Relaxed structures from a DFT study of Mn at the coincidence interface of Rh(111) with bcc Ta(110)

They can include metastable forms and reference structures, such as a clean host or a free molecule. Learned potentials proposed many of the starting structures, and made any amorphous part.

A periodic cell (MnRh83Ta40, net moment 2.7 μB), relaxed in r2SCAN with the first 22 atoms held:
124
Lattice="-4.0309 6.9817 0 -6.7181 -6.9817 0 -1.6862 0.5122 24.852" pbc="T T T"
Ta -6.962 -2.056 20.617
Ta -7.423 0.761 20.642
Ta -2.049 0.761 20.642
Ta -5.618 4.926 20.617
Ta -9.33 -3.496 20.652
Ta -9.821 -0.754 20.651
Ta -4.446 -0.754 20.651
Ta -10.343 2.073 20.652
Ta -4.969 2.073 20.652
Ta -7.986 3.486 20.652
Rh -5.959 -2.443 22.842
Rh -4.616 4.539 22.842
Rh -7.479 -4.71 22.873
Rh -8.701 -2.368 22.888
Rh -7.414 -0.171 22.936
Rh -8.74 2.199 22.877
Rh -3.366 2.199 22.877
Rh -6.136 2.272 22.873
Rh -7.358 4.614 22.888
Rh -6.07 6.811 22.936
Rh -10.134 -0.016 22.974
Rh -4.759 -0.016 22.974
Rh -7.061 -6.052 0.293
Rh -8.374 -3.723 0.294
Rh -5.699 -3.698 0.269
Rh -9.738 -1.395 0.296
Rh -7.082 -1.363 0.311
Rh -4.363 -1.394 0.296
Rh -1.707 -1.362 0.311
Rh -5.718 0.929 0.294
Rh -8.419 0.978 0.314
Rh -3.044 0.979 0.315
Rh -7.031 3.258 0.294
Rh -4.355 3.284 0.269
Rh -7.046 -4.483 2.477
Rh -8.398 -2.159 2.484
Rh -5.713 -2.158 2.483
Rh -3.023 -2.16 2.482
Rh -9.745 0.169 2.483
Rh -7.06 0.175 2.485
Rh -4.371 0.169 2.483
Rh -1.684 0.175 2.484
Rh -8.395 2.508 2.48
Rh -5.703 2.498 2.478
Rh -3.02 2.509 2.481
Rh -4.368 4.825 2.483
Rh -5.707 -5.26 4.669
Rh -7.053 -2.935 4.675
Rh -4.364 -2.935 4.669
Rh -8.395 -0.606 4.675
Rh -5.708 -0.606 4.671
Rh -3.017 -0.607 4.672
Rh -7.05 1.722 4.67
Rh -4.363 1.722 4.67
Rh -1.674 1.721 4.669
Rh -5.707 4.046 4.673
Rh -3.02 4.047 4.675
Rh -4.363 6.375 4.674
Rh -4.357 -1.392 6.849
Rh -7.046 -6.036 6.864
Rh -8.391 -3.706 6.857
Rh -5.704 -3.721 6.862
Rh -9.73 -1.384 6.869
Rh -7.041 -1.388 6.865
Rh -8.387 0.945 6.867
Rh -5.703 0.947 6.859
Rh -3.011 0.942 6.858
Rh -7.059 3.271 6.854
Rh -4.361 3.26 6.863
Rh -5.697 5.59 6.866
Rh -5.683 -2.193 9.035
Rh -7.013 0.149 9.04
Rh -1.645 0.145 9.042
Rh -4.363 0.167 9.031
Rh -4.341 4.784 9.042
Rh -7.071 -4.467 9.05
Rh -8.389 -2.143 9.068
Rh -3.013 -2.144 9.055
Rh -9.735 0.183 9.056
Rh -8.4 2.491 9.08
Rh -5.724 2.507 9.054
Rh -3.015 2.486 9.062
Rh -5.652 -0.666 11.238
Mn -4.474 1.762 11.164
Rh -4.303 6.296 11.234
Rh -4.273 -2.965 11.337
Rh -7.054 -2.898 11.33
Rh -8.369 -0.529 11.267
Rh -3.01 -0.495 11.258
Rh -7.08 1.668 11.323
Rh -1.701 1.675 11.299
Rh -5.701 4.081 11.332
Rh -9.829 1.749 11.352
Rh -2.952 3.974 11.374
Ta -11.372 0.079 13.545
Ta -5.992 0.091 13.548
Ta -6.514 2.844 13.548
Ta -7.843 -4.158 13.555
Ta -5.469 -2.75 13.552
Ta -8.381 -1.433 13.568
Ta -3.026 -1.405 13.562
Ta -8.859 1.376 13.588
Ta -3.483 1.408 13.579
Ta -4.137 4.245 13.568
Ta -6.351 -4.87 15.943
Ta -9.337 -3.457 15.935
Ta -6.906 -2.083 15.929
Ta -9.866 -0.674 15.919
Ta -4.498 -0.674 15.919
Ta -7.43 0.72 15.933
Ta -2.073 0.728 15.914
Ta -5.007 2.119 15.935
Ta -7.996 3.517 15.927
Ta -5.575 4.905 15.924
Ta -7.826 -4.184 18.283
Ta -5.436 -2.78 18.262
Ta -8.386 -1.385 18.274
Ta -3.014 -1.381 18.273
Ta -11.331 0.013 18.284
Ta -5.951 0.011 18.288
Ta -8.909 1.413 18.282
Ta -3.537 1.42 18.277
Ta -6.481 2.799 18.279
Ta -4.095 4.208 18.262

A slab (MnRh83Ta40, net moment 0.4 μB), relaxed in r2SCAN with the first 22 atoms held:
124
Lattice="-4.0309 6.9817 0 -6.7181 -6.9817 0 0 0 35.43" pbc="T T F"
Ta -6.312 -4.909 13.519
Ta -3.955 -3.496 13.519
Ta -6.962 -2.056 13.484
Ta -9.821 -0.754 13.518
Ta -4.446 -0.754 13.518
Ta -7.423 0.761 13.509
Ta -2.049 0.761 13.509
Ta -4.969 2.073 13.519
Ta -2.612 3.486 13.519
Ta -5.618 4.926 13.484
Rh -4.709 -4.783 15.744
Rh -7.479 -4.71 15.74
Rh -5.959 -2.443 15.709
Rh -3.366 2.199 15.744
Rh -6.136 2.272 15.74
Rh -4.616 4.539 15.709
Rh -8.701 -2.368 15.755
Rh -3.327 -2.368 15.755
Rh -7.414 -0.171 15.803
Rh -2.039 -0.171 15.803
Rh -10.134 -0.016 15.841
Rh -4.759 -0.016 15.841
Ta -7.837 -4.188 6.5
Ta -5.415 -2.79 6.498
Ta -8.371 -1.395 6.502
Ta -2.997 -1.395 6.501
Ta -5.955 0.002 6.499
Ta -0.581 0.002 6.499
Ta -8.912 1.396 6.505
Ta -3.537 1.396 6.505
Ta -6.493 2.794 6.499
Ta -4.071 4.192 6.497
Ta -6.355 -4.884 8.79
Ta -3.939 -3.489 8.78
Ta -6.897 -2.094 8.787
Ta -9.852 -0.695 8.788
Ta -4.477 -0.695 8.788
Ta -7.429 0.7 8.79
Ta -2.054 0.7 8.79
Ta -5.012 2.097 8.789
Ta -2.597 3.493 8.78
Ta -5.553 4.888 8.787
Ta -7.822 -4.192 11.138
Ta -5.429 -2.787 11.127
Ta -8.38 -1.392 11.138
Ta -3.005 -1.392 11.138
Ta -8.908 1.403 11.144
Ta -3.534 1.403 11.143
Ta -6.478 2.79 11.138
Ta -4.086 4.195 11.127
Ta -5.948 -0.001 11.155
Ta -0.574 0 11.155
Rh -6.076 -5.487 18.036
Rh -7.387 -3.179 17.99
Rh -4.69 -3.206 18.016
Rh -6.054 -0.874 18.021
Rh -8.771 -0.844 18.034
Rh -3.396 -0.844 18.034
Rh -7.407 1.448 18.019
Rh -2.033 1.449 18.015
Rh -4.734 1.494 18.036
Rh -6.044 3.802 17.991
Rh -3.346 3.776 18.014
Rh -4.71 6.107 18.019
Rh -6.054 -3.953 20.204
Rh -7.403 -1.638 20.206
Rh -4.715 -1.638 20.204
Rh -2.029 -1.636 20.209
Rh -8.753 0.694 20.212
Rh -6.06 0.694 20.216
Rh -3.373 0.696 20.207
Rh -0.689 0.693 20.206
Rh -7.395 3.022 20.2
Rh -4.709 3.03 20.202
Rh -2.021 3.022 20.203
Rh -3.371 5.343 20.204
Rh -7.4 -4.735 22.395
Rh -4.709 -4.733 22.399
Rh -8.745 -2.411 22.4
Rh -6.055 -2.41 22.398
Rh -3.367 -2.409 22.4
Rh -10.083 -0.079 22.392
Rh -7.4 -0.084 22.397
Rh -4.715 -0.08 22.391
Rh -2.024 -0.083 22.4
Rh -6.057 2.244 22.389
Rh -3.367 2.246 22.4
Rh -4.714 4.572 22.399
Rh -6.055 -5.51 24.604
Rh -7.4 -3.185 24.605
Rh -4.704 -3.179 24.604
Rh -8.745 -0.858 24.602
Rh -6.055 -0.852 24.605
Rh -3.369 -0.857 24.602
Rh -7.399 1.468 24.605
Rh -4.711 1.471 24.609
Rh -2.027 1.462 24.608
Rh -6.056 3.797 24.601
Rh -3.376 3.801 24.609
Rh -4.712 6.126 24.603
Rh -6.051 -3.953 26.783
Rh -7.401 -1.635 26.783
Rh -4.711 -1.636 26.783
Mn -2.026 -1.634 26.796
Rh -8.75 0.688 26.781
Rh -6.057 0.695 26.777
Rh -3.361 0.674 26.785
Rh -0.685 0.686 26.786
Rh -7.397 3.029 26.783
Rh -4.723 3.04 26.783
Rh -2.029 3.02 26.785
Rh -3.375 5.355 26.786
Rh -7.397 -4.728 28.929
Rh -4.71 -4.737 28.931
Rh -8.74 -2.41 28.933
Rh -6.053 -2.401 28.935
Rh -3.361 -2.402 28.927
Rh -10.09 -0.081 28.934
Rh -7.397 -0.076 28.93
Rh -4.704 -0.08 28.928
Rh -2.023 -0.089 28.931
Rh -3.37 2.246 28.926
Rh -6.053 2.255 28.926
Rh -4.717 4.583 28.929

A slab (MnRh83Ta40, net moment 0.8 μB), relaxed in r2SCAN with the first 22 atoms held:
124
Lattice="-4.0309 6.9817 0 -6.7181 -6.9817 0 0 0 35.43" pbc="T T F"
Ta -6.312 -4.909 13.519
Ta -3.955 -3.496 13.519
Ta -6.962 -2.056 13.484
Ta -9.821 -0.754 13.518
Ta -4.446 -0.754 13.518
Ta -7.423 0.761 13.509
Ta -2.049 0.761 13.509
Ta -4.969 2.073 13.519
Ta -2.612 3.486 13.519
Ta -5.618 4.926 13.484
Rh -4.709 -4.783 15.744
Rh -7.479 -4.71 15.74
Rh -5.959 -2.443 15.709
Rh -3.366 2.199 15.744
Rh -6.136 2.272 15.74
Rh -4.616 4.539 15.709
Rh -8.701 -2.368 15.755
Rh -3.327 -2.368 15.755
Rh -7.414 -0.171 15.803
Rh -2.039 -0.171 15.803
Rh -10.134 -0.016 15.841
Rh -4.759 -0.016 15.841
Ta -7.837 -4.188 6.5
Ta -5.415 -2.789 6.498
Ta -8.372 -1.394 6.502
Ta -2.997 -1.395 6.501
Ta -5.955 0.002 6.499
Ta -0.581 0.002 6.5
Ta -8.912 1.397 6.505
Ta -3.537 1.397 6.505
Ta -6.493 2.794 6.5
Ta -4.071 4.192 6.498
Ta -6.356 -4.885 8.79
Ta -3.94 -3.489 8.78
Ta -6.897 -2.094 8.787
Ta -9.852 -0.696 8.788
Ta -4.478 -0.696 8.788
Ta -7.429 0.7 8.79
Ta -2.054 0.7 8.79
Ta -5.012 2.097 8.79
Ta -2.597 3.492 8.78
Ta -5.554 4.887 8.787
Ta -7.822 -4.192 11.138
Ta -5.43 -2.787 11.127
Ta -8.379 -1.393 11.138
Ta -3.005 -1.393 11.138
Ta -8.909 1.403 11.144
Ta -3.534 1.402 11.144
Ta -6.478 2.789 11.138
Ta -4.086 4.195 11.127
Ta -5.948 -0.001 11.155
Ta -0.574 -0.001 11.155
Rh -6.077 -5.487 18.035
Rh -7.387 -3.179 17.99
Rh -4.689 -3.204 18.015
Rh -6.053 -0.874 18.02
Rh -8.771 -0.844 18.034
Rh -3.395 -0.844 18.037
Rh -7.407 1.449 18.015
Rh -2.032 1.449 18.016
Rh -4.733 1.495 18.036
Rh -6.043 3.802 17.989
Rh -3.346 3.776 18.015
Rh -4.71 6.108 18.021
Rh -6.053 -3.953 20.202
Rh -7.404 -1.636 20.207
Rh -4.715 -1.637 20.208
Rh -2.028 -1.633 20.211
Rh -8.749 0.696 20.206
Rh -6.061 0.692 20.207
Rh -3.374 0.694 20.215
Rh -0.688 0.692 20.207
Rh -7.393 3.023 20.201
Rh -4.709 3.029 20.203
Rh -2.02 3.023 20.203
Rh -3.37 5.344 20.208
Rh -7.398 -4.731 22.391
Rh -4.71 -4.735 22.396
Rh -8.743 -2.41 22.407
Rh -6.056 -2.412 22.395
Rh -3.369 -2.411 22.4
Rh -10.083 -0.081 22.395
Rh -7.401 -0.081 22.396
Rh -4.716 -0.083 22.402
Rh -2.021 -0.08 22.407
Rh -6.055 2.249 22.393
Rh -3.367 2.248 22.398
Rh -4.711 4.57 22.396
Rh -6.057 -5.512 24.601
Rh -7.4 -3.184 24.609
Rh -4.714 -3.183 24.602
Rh -8.743 -0.857 24.608
Rh -6.051 -0.851 24.591
Rh -3.369 -0.859 24.605
Rh -7.4 1.469 24.6
Rh -4.709 1.475 24.603
Rh -2.025 1.465 24.591
Rh -6.053 3.8 24.604
Rh -3.366 3.801 24.608
Rh -4.716 6.13 24.592
Rh -6.064 -3.958 26.787
Rh -7.411 -1.639 26.797
Rh -4.719 -1.632 26.776
Rh -2.022 -1.627 26.781
Rh -8.745 0.687 26.788
Rh -6.055 0.693 26.778
Rh -3.365 0.693 26.784
Rh -0.686 0.694 26.777
Rh -7.401 3.023 26.782
Rh -4.705 3.027 26.784
Rh -2.028 3.038 26.803
Rh -3.357 5.34 26.803
Rh -7.388 -4.736 28.938
Rh -4.713 -4.734 28.939
Rh -6.034 -2.406 28.933
Rh -3.366 -2.403 28.941
Rh -10.083 -0.069 28.939
Rh -7.396 -0.066 28.934
Rh -4.719 -0.085 28.938
Rh -2.014 -0.075 28.935
Rh -6.05 2.249 28.939
Rh -3.383 2.245 28.937
Rh -4.73 4.56 28.934
Mn -8.741 -2.407 29.084

A slab (MnRh84Ta40, net moment 6.7 μB), relaxed in r2SCAN with the first 22 atoms held:
125
Lattice="-4.0309 6.9817 0 -6.7181 -6.9817 0 0 0 35.43" pbc="T T F"
Ta -6.312 -4.909 13.519
Ta -3.955 -3.496 13.519
Ta -6.962 -2.056 13.484
Ta -9.821 -0.754 13.518
Ta -4.446 -0.754 13.518
Ta -7.423 0.761 13.509
Ta -2.049 0.761 13.509
Ta -4.969 2.073 13.519
Ta -2.612 3.486 13.519
Ta -5.618 4.926 13.484
Rh -4.709 -4.783 15.744
Rh -7.479 -4.71 15.74
Rh -5.959 -2.443 15.709
Rh -3.366 2.199 15.744
Rh -6.136 2.272 15.74
Rh -4.616 4.539 15.709
Rh -8.701 -2.368 15.755
Rh -3.327 -2.368 15.755
Rh -7.414 -0.171 15.803
Rh -2.039 -0.171 15.803
Rh -10.134 -0.016 15.841
Rh -4.759 -0.016 15.841
Mn -6.352 -4.887 4.462
Ta -7.895 -4.159 6.518
Ta -5.427 -2.812 6.458
Ta -8.372 -1.395 6.463
Ta -2.997 -1.395 6.469
Ta -5.95 0.014 6.478
Ta -0.568 0.024 6.46
Ta -8.851 1.367 6.525
Ta -3.548 1.376 6.485
Ta -6.481 2.813 6.48
Ta -4.075 4.178 6.477
Ta -6.356 -4.885 8.8
Ta -3.938 -3.486 8.775
Ta -6.894 -2.091 8.784
Ta -9.855 -0.699 8.786
Ta -4.475 -0.698 8.773
Ta -7.415 0.693 8.815
Ta -2.056 0.697 8.785
Ta -5.011 2.097 8.794
Ta -2.611 3.499 8.804
Ta -5.556 4.889 8.773
Ta -7.819 -4.194 11.142
Ta -5.429 -2.79 11.126
Ta -8.379 -1.393 11.142
Ta -3.005 -1.393 11.132
Ta -8.91 1.405 11.149
Ta -3.533 1.407 11.146
Ta -6.479 2.786 11.14
Ta -4.092 4.201 11.126
Ta -5.943 -0.005 11.153
Ta -0.574 0.004 11.153
Rh -6.083 -5.491 18.037
Rh -7.393 -3.184 17.991
Rh -4.696 -3.21 18.015
Rh -6.059 -0.879 18.019
Rh -8.776 -0.85 18.034
Rh -3.401 -0.849 18.034
Rh -7.413 1.444 18.016
Rh -2.039 1.444 18.016
Rh -4.739 1.49 18.037
Rh -6.049 3.798 17.991
Rh -3.352 3.772 18.016
Rh -4.715 6.102 18.02
Rh -6.062 -3.96 20.205
Rh -7.412 -1.643 20.207
Rh -4.724 -1.644 20.207
Rh -2.038 -1.643 20.207
Rh -8.758 0.689 20.209
Rh -6.071 0.685 20.209
Rh -3.384 0.689 20.209
Rh -0.697 0.685 20.209
Rh -7.404 3.015 20.203
Rh -4.719 3.022 20.205
Rh -2.029 3.015 20.203
Rh -3.38 5.338 20.207
Rh -7.411 -4.743 22.395
Rh -4.722 -4.745 22.399
Rh -8.755 -2.419 22.401
Rh -6.067 -2.419 22.398
Rh -3.381 -2.419 22.401
Rh -10.098 -0.091 22.398
Rh -7.411 -0.091 22.398
Rh -4.724 -0.091 22.398
Rh -2.036 -0.091 22.398
Rh -6.067 2.238 22.395
Rh -3.378 2.237 22.399
Rh -4.724 4.563 22.398
Rh -6.07 -5.522 24.603
Rh -7.414 -3.195 24.605
Rh -4.726 -3.194 24.605
Rh -8.757 -0.868 24.605
Rh -6.07 -0.867 24.605
Rh -3.383 -0.868 24.605
Rh -7.414 1.46 24.603
Rh -4.726 1.46 24.603
Rh -2.039 1.46 24.603
Rh -6.07 3.787 24.605
Rh -3.383 3.788 24.605
Rh -4.727 6.115 24.605
Rh -6.073 -3.973 26.783
Rh -7.417 -1.646 26.784
Rh -4.73 -1.645 26.783
Rh -2.043 -1.646 26.784
Rh -8.76 0.682 26.783
Rh -6.073 0.683 26.782
Rh -3.386 0.682 26.783
Rh -0.699 0.683 26.782
Rh -7.418 3.009 26.784
Rh -4.73 3.009 26.783
Rh -2.043 3.009 26.784
Rh -3.387 5.337 26.783
Rh -7.415 -4.746 28.935
Rh -4.727 -4.746 28.936
Rh -8.758 -2.419 28.936
Rh -6.071 -2.418 28.935
Rh -3.383 -2.419 28.936
Rh -10.101 -0.091 28.935
Rh -7.415 -0.091 28.935
Rh -4.727 -0.091 28.935
Rh -2.04 -0.091 28.935
Rh -6.071 2.235 28.935
Rh -3.384 2.236 28.936
Rh -4.727 4.563 28.935

A slab (MnRh84Ta40, net moment 0.8 μB), relaxed in r2SCAN with the first 22 atoms held:
125
Lattice="-4.0309 6.9817 0 -6.7181 -6.9817 0 0 0 35.43" pbc="T T F"
Ta -6.312 -4.909 13.519
Ta -3.955 -3.496 13.519
Ta -6.962 -2.056 13.484
Ta -9.821 -0.754 13.518
Ta -4.446 -0.754 13.518
Ta -7.423 0.761 13.509
Ta -2.049 0.761 13.509
Ta -4.969 2.073 13.519
Ta -2.612 3.486 13.519
Ta -5.618 4.926 13.484
Rh -4.709 -4.783 15.744
Rh -7.479 -4.71 15.74
Rh -5.959 -2.443 15.709
Rh -3.366 2.199 15.744
Rh -6.136 2.272 15.74
Rh -4.616 4.539 15.709
Rh -8.701 -2.368 15.755
Rh -3.327 -2.368 15.755
Rh -7.414 -0.171 15.803
Rh -2.039 -0.171 15.803
Rh -10.134 -0.016 15.841
Rh -4.759 -0.016 15.841
Ta -7.837 -4.188 6.5
Ta -5.414 -2.79 6.498
Ta -8.371 -1.395 6.502
Ta -2.997 -1.395 6.502
Ta -5.955 0.002 6.5
Ta -0.581 0.002 6.5
Ta -8.911 1.396 6.505
Ta -3.537 1.396 6.505
Ta -6.493 2.794 6.5
Ta -4.071 4.192 6.498
Ta -6.356 -4.885 8.79
Ta -3.94 -3.49 8.78
Ta -6.897 -2.094 8.787
Ta -9.852 -0.696 8.788
Ta -4.478 -0.696 8.788
Ta -7.429 0.7 8.79
Ta -2.054 0.699 8.79
Ta -5.012 2.097 8.79
Ta -2.596 3.492 8.78
Ta -5.554 4.887 8.787
Ta -7.821 -4.193 11.138
Ta -5.429 -2.787 11.127
Ta -8.379 -1.393 11.138
Ta -3.005 -1.393 11.138
Ta -8.908 1.402 11.144
Ta -3.534 1.402 11.144
Ta -6.478 2.789 11.138
Ta -4.086 4.195 11.127
Ta -5.948 -0.001 11.155
Ta -0.574 -0.001 11.155
Rh -6.078 -5.488 18.036
Rh -7.388 -3.181 17.99
Rh -4.691 -3.207 18.014
Rh -6.055 -0.876 18.02
Rh -8.771 -0.845 18.035
Rh -3.398 -0.846 18.034
Rh -7.408 1.448 18.016
Rh -2.034 1.448 18.016
Rh -4.734 1.494 18.036
Rh -6.044 3.801 17.99
Rh -3.347 3.775 18.016
Rh -4.71 6.106 18.02
Rh -6.054 -3.955 20.204
Rh -7.405 -1.636 20.207
Rh -4.716 -1.638 20.208
Rh -2.031 -1.639 20.207
Rh -8.75 0.693 20.209
Rh -6.065 0.69 20.209
Rh -3.377 0.693 20.208
Rh -0.689 0.69 20.208
Rh -7.397 3.02 20.204
Rh -4.713 3.026 20.204
Rh -2.022 3.02 20.202
Rh -3.374 5.342 20.207
Rh -7.403 -4.737 22.393
Rh -4.715 -4.738 22.398
Rh -8.746 -2.414 22.399
Rh -6.059 -2.414 22.396
Rh -3.371 -2.412 22.399
Rh -10.092 -0.085 22.398
Rh -7.402 -0.085 22.403
Rh -4.712 -0.084 22.399
Rh -2.027 -0.085 22.398
Rh -6.057 2.247 22.396
Rh -3.368 2.244 22.397
Rh -4.714 4.57 22.398
Rh -6.052 -5.509 24.597
Rh -7.401 -3.185 24.605
Rh -4.713 -3.184 24.605
Rh -8.742 -0.858 24.597
Rh -6.063 -0.857 24.599
Rh -3.373 -0.859 24.604
Rh -7.403 1.463 24.598
Rh -4.72 1.465 24.591
Rh -2.028 1.468 24.602
Rh -6.06 3.793 24.605
Rh -3.373 3.795 24.604
Rh -4.713 6.124 24.605
Rh -6.059 -3.962 26.784
Rh -7.404 -1.636 26.788
Rh -4.714 -1.631 26.781
Rh -2.029 -1.636 26.796
Rh -8.752 0.688 26.794
Rh -6.056 0.694 26.801
Rh -3.375 0.689 26.782
Rh -0.683 0.689 26.777
Rh -7.401 3.017 26.783
Rh -4.72 3.017 26.782
Rh -2.031 3.018 26.782
Rh -3.377 5.349 26.779
Rh -7.394 -4.734 28.934
Rh -4.714 -4.741 28.941
Rh -8.739 -2.404 28.938
Rh -6.062 -2.404 28.94
Rh -10.09 -0.083 28.949
Rh -7.403 -0.086 28.942
Rh -3.374 2.243 28.941
Rh -3.419 -2.439 28.959
Rh -4.711 -0.084 28.952
Rh -2.025 -0.021 28.957
Rh -6.061 2.247 28.95
Rh -4.665 4.541 28.959
Mn -2.026 -1.629 30.873

A slab (MnRh84Ta40, net moment 0.8 μB), relaxed in r2SCAN with the first 22 atoms held:
125
Lattice="-4.0309 6.9817 0 -6.7181 -6.9817 0 0 0 35.43" pbc="T T F"
Ta -6.312 -4.909 13.519
Ta -3.955 -3.496 13.519
Ta -6.962 -2.056 13.484
Ta -9.821 -0.754 13.518
Ta -4.446 -0.754 13.518
Ta -7.423 0.761 13.509
Ta -2.049 0.761 13.509
Ta -4.969 2.073 13.519
Ta -2.612 3.486 13.519
Ta -5.618 4.926 13.484
Rh -4.709 -4.783 15.744
Rh -7.479 -4.71 15.74
Rh -5.959 -2.443 15.709
Rh -3.366 2.199 15.744
Rh -6.136 2.272 15.74
Rh -4.616 4.539 15.709
Rh -8.701 -2.368 15.755
Rh -3.327 -2.368 15.755
Rh -7.414 -0.171 15.803
Rh -2.039 -0.171 15.803
Rh -10.134 -0.016 15.841
Rh -4.759 -0.016 15.841
Ta -7.837 -4.188 6.5
Ta -5.414 -2.789 6.498
Ta -8.371 -1.394 6.502
Ta -2.997 -1.394 6.502
Ta -5.955 0.002 6.5
Ta -0.58 0.002 6.5
Ta -8.911 1.397 6.505
Ta -3.537 1.397 6.505
Ta -6.493 2.794 6.5
Ta -4.071 4.192 6.498
Ta -6.356 -4.884 8.79
Ta -3.94 -3.489 8.78
Ta -6.897 -2.094 8.787
Ta -9.852 -0.696 8.788
Ta -4.477 -0.695 8.788
Ta -7.429 0.7 8.79
Ta -2.054 0.7 8.79
Ta -5.012 2.097 8.79
Ta -2.596 3.492 8.78
Ta -5.553 4.888 8.787
Ta -7.821 -4.192 11.138
Ta -5.429 -2.787 11.127
Ta -8.379 -1.393 11.138
Ta -3.004 -1.392 11.138
Ta -8.908 1.402 11.144
Ta -3.534 1.403 11.144
Ta -6.478 2.789 11.138
Ta -4.086 4.195 11.127
Ta -5.948 -0.001 11.155
Ta -0.574 -0.001 11.155
Rh -6.077 -5.488 18.036
Rh -7.387 -3.179 17.991
Rh -4.69 -3.206 18.016
Rh -6.052 -0.875 18.019
Rh -8.771 -0.845 18.034
Rh -3.395 -0.845 18.034
Rh -7.407 1.448 18.017
Rh -2.032 1.448 18.017
Rh -4.733 1.494 18.037
Rh -6.044 3.802 17.991
Rh -3.346 3.776 18.016
Rh -4.71 6.106 18.018
Rh -6.054 -3.954 20.204
Rh -7.404 -1.637 20.207
Rh -4.716 -1.638 20.207
Rh -2.028 -1.637 20.207
Rh -8.749 0.696 20.21
Rh -6.063 0.691 20.209
Rh -3.374 0.696 20.208
Rh -0.687 0.693 20.209
Rh -7.394 3.021 20.203
Rh -4.709 3.028 20.204
Rh -2.02 3.022 20.203
Rh -3.37 5.344 20.208
Rh -7.398 -4.736 22.396
Rh -4.709 -4.736 22.399
Rh -8.744 -2.409 22.402
Rh -6.052 -2.408 22.398
Rh -3.368 -2.41 22.4
Rh -10.087 -0.082 22.395
Rh -7.398 -0.08 22.398
Rh -4.711 -0.081 22.397
Rh -2.025 -0.084 22.397
Rh -6.056 2.247 22.395
Rh -3.368 2.244 22.399
Rh -4.715 4.571 22.397
Rh -6.057 -5.511 24.602
Rh -7.405 -3.189 24.582
Rh -4.714 -3.182 24.604
Rh -8.742 -0.856 24.603
Rh -6.056 -0.859 24.604
Rh -3.369 -0.857 24.607
Rh -7.399 1.471 24.608
Rh -4.709 1.472 24.602
Rh -2.025 1.469 24.603
Rh -6.052 3.8 24.604
Rh -3.361 3.804 24.593
Rh -4.711 6.127 24.606
Rh -6.06 -3.956 26.776
Rh -7.399 -1.64 26.776
Rh -4.712 -1.632 26.794
Rh -2.029 -1.637 26.789
Rh -8.74 0.696 26.788
Rh -6.059 0.696 26.787
Rh -3.374 0.692 26.79
Rh -0.678 0.694 26.788
Rh -7.4 3.02 26.787
Rh -4.708 3.024 26.773
Rh -2.027 3.021 26.79
Rh -3.369 5.353 26.791
Rh -7.399 -4.735 28.937
Rh -8.742 -2.409 28.937
Rh -6.057 -2.408 28.937
Rh -2.022 -0.078 28.937
Rh -3.365 2.248 28.939
Rh -4.707 4.578 28.937
Rh -4.745 -4.711 28.966
Rh -3.364 -2.407 28.954
Rh -10.082 -0.077 28.955
Rh -7.398 -0.122 28.965
Rh -4.711 -0.078 28.955
Rh -6.018 2.271 28.963
Mn -7.395 1.472 30.901
